DFT results

HSE06 on r2SCAN geometries gives V_Si in the C core of the 90° basal-plane Shockley partial dislocation in SiC [P6_3mc] (4H polytype, Burgers vector 1/3⟨1-100⟩, line along ⟨11-20⟩, glide plane (0001), core structure: glide set, with the single-period reconstruction, one defect per 12.3 Å of line) (remark: not checked against measurements; a neighbour fills the vacancy at the core or in the bulk) a charge transition level ε(-2/-3) in the bulk, relative to the VBM of 2.68 eV.
r²SCAN gives Au dopant on the Si lattice site at the Shockley partial with 90° between its line and Burgers vector in Si [Fd-3m] (Burgers vector 1/6⟨112⟩, line along ⟨110⟩, glide plane (111), core structure: glide set, with the double-period reconstruction, one defect per 15.4 Å of line) (remark: not checked against measurements) a core-site defect level (0/-1) above bulk Ev of 0.14 eV, a charge transition level ε(+1/0) in the bulk, relative to the VBM of 0.14 eV and a charge transition level ε(0/-1) in the bulk, relative to the VBM of 0.50 eV.